{"formula": "K₂AcNb₃O₉", "sg": "P4/mmm", "xc": "r2SCAN meta-GGA", "net moment [μB per atom]": 0.00}
{"formula": "Tl₃(SeO₃)F", "sg": "R3m", "xc": "r2SCAN+rVV10", "net moment [μB per atom]": 0.00}
{"formula": "CsGa₂SbSe₂", "sg": "P4̄m2", "xc": "r2SCAN+rVV10", "net moment [μB per atom]": 0.00}
{"formula": "Th2RhAu", "sg": "P-6m2", "xc": "r2SCAN meta-GGA", "net moment [μB per atom]": 0.00}
{"formula": "Ca3PbS4", "sg": "Cmmm", "xc": "HSE06 hybrid DFT", "net moment [μB per atom]": 0.00}
{"formula": "YAlN2", "sg": "I-42d", "xc": "r2SCAN meta-GGA", "net moment [μB per atom]": 0.00}
{"formula": "NbBeSi", "sg": "P-6m2", "xc": "GGA-PBE", "net moment [μB per atom]": 0.00}
{"formula": "HgPtS2", "sg": "P21/c", "xc": "HSE06 hybrid DFT", "net moment [μB per atom]": 0.00}
{"formula": "rosiaite-type SrSb₂O₆", "xc": "HSE06 hybrid DFT", "net moment [μB per atom]": 0.00}
{"formula": "Cs₂Nb₃Sn₅I", "sg": "P6̄m2", "xc": "GGA-PBEsol", "net moment [μB per atom]": 0.00}
{"formula": "Mg₂Pt₂B", "sg": "P4/mbm", "xc": "GGA-PBEsol", "net moment [μB per atom]": 0.00}
{"formula": "YIr₃GaSi", "sg": "Pmma", "xc": "r2SCAN meta-GGA", "net moment [μB per atom]": 0.00}
{"formula": "ReGa₃", "sg": "P6₃/m", "xc": "GGA-PBE", "net moment [μB per atom]": 0.00}
{"formula": "Ca3AgSi5", "sg": "P-62m", "xc": "r2SCAN meta-GGA", "net moment [μB per atom]": 0.00}
{"formula": "Ca₃Rh₈B₆", "sg": "Fmmm", "xc": "r2SCAN meta-GGA", "net moment [μB per atom]": 0.00}
{"formula": "MgAu₂", "sg": "Cmcm", "xc": "r2SCAN meta-GGA", "net moment [μB per atom]": 0.00}
{"formula": "ordered Zr₀.₅Ti₀.₅Al₃", "sg": "Fm3̄m", "xc": "r2SCAN meta-GGA", "net moment [μB per atom]": 0.00}
{"formula": "YGe₂Br₄F₃", "sg": "P6̄m2", "xc": "r2SCAN+rVV10", "net moment [μB per atom]": 0.00}
{"formula": "VSbO₄", "sg": "Pnna", "xc": "r2SCAN meta-GGA", "net moment [μB per atom]": 0.00}
{"formula": "K₃AuS", "sg": "Pm3̄m", "xc": "r2SCAN meta-GGA", "net moment [μB per atom]": 0.00}
{"formula": "AsSeI", "sg": "Pmn2₁", "xc": "r2SCAN meta-GGA", "net moment [μB per atom]": 0.00}
{"formula": "LiTa₂S₄", "sg": "P3̄m1", "xc": "r2SCAN+rVV10", "net moment [μB per atom]": 0.00}
{"formula": "Rh₂Pd₂Be₃Al", "sg": "P4/mmm", "xc": "GGA-PBEsol", "net moment [μB per atom]": 0.00}
{"formula": "Na₂Li₃Hg₂Bi₅", "sg": "I4mm", "xc": "r2SCAN meta-GGA", "net moment [μB per atom]": 0.00}
{"formula": "RbBiTeS", "sg": "R3m", "xc": "vdW-DF3-opt2", "net moment [μB per atom]": 0.00}
{"formula": "ZrS₃", "sg": "P2₁/m", "xc": "r2SCAN+rVV10", "net moment [μB per atom]": 0.00}
{"formula": "Li₂Ca₃PdPb₃", "sg": "P6̄m2", "xc": "r2SCAN meta-GGA", "net moment [μB per atom]": 0.00}
{"formula": "NaTaO₃", "sg": "R3̄c", "xc": "r2SCAN+rVV10", "net moment [μB per atom]": 0.00}
{"formula": "BaW₂P₂", "sg": "Amm2", "xc": "r2SCAN meta-GGA", "net moment [μB per atom]": 0.00}
{"formula": "LiBaRhF₆", "sg": "P312", "xc": "r2SCAN meta-GGA", "net moment [μB per atom]": 0.00}
{"formula": "Ba₂RhPaO₆", "sg": "Fm3̄m", "xc": "r2SCAN meta-GGA", "net moment [μB per atom]": 0.00}
{"formula": "C40 VSi2", "sg": "P6222", "xc": "r2SCAN meta-GGA", "remark": "the magnetic order is undecided", "net moment [μB per atom]": 0.06}